DFT results

Formula	Symmetry	Functional	Volume per atom [Å^3/atom]
tetragonal Al2Si	P4/nmm	PET-OMAD-S (machine-learned potential)	16.2